Compound; Space group; System; Theory; Remark; Result
SrRhZn; -; (100) film, about 9 Å thick (on the ordered crystal's own axes), with Cu for the outermost Rh; rMS-RPBEl; -; work function Φ 2.87 eV
(001) orthorhombic La2WN4 surface; Fddd; film thickness 6.6 Å; DFT-HSE06; -; surface energy 0.96 J/m2
FePt2Zn; P4/mmm; (110) surface, 7.8 Å film; DFT-HSE06; doubtful: it includes the strain energy of another functional's geometry; surface energy 1.86 J/m2
trigonal CoNiCuAl2; P3m1; neutral copper monovacancy (V_{Cu}), 30-atom host supercell, chemical potentials taken from the elemental phases; DFT-r2SCAN; -; formation energy 1.86 eV
tetragonal Pt9Sn2Bi; P4/mmm; -; optB88-vdW; -; density of states N(E) averaged over approximately EF ± 0.4 eV 0.521 states/eV per atom
orthorhombic ordered PbS0.5Se0.5; Pmmm; antimony dopant on a selenium site (Sb_{Se}) (site 2 of 2), 1 of 6 replaced; DFT-PBEsol; -; ΔE_sub 1.84 eV
Al2SSe2; I41md; Sb substituting for S, 1 in 6; DD-PBE0; doubtful; computed largest energy gap near the Fermi level 2.081 eV
monoclinic LiOsCl6; C2/m; neutral antisite chlorine on the lithium sublattice (Cl_{Li}), 32-atom host supercell, chemical potentials taken from the elemental phases; r2SCAN+rVV10; -; formation energy 4.77 eV